## trigonal GaGeO$_{3}$ in No. 162, [11-20] axis strained by -3.6%, remaining dimensions unchanged
r2SCAN meta-GGA results
calculated E$_{g}$: 3.4 eV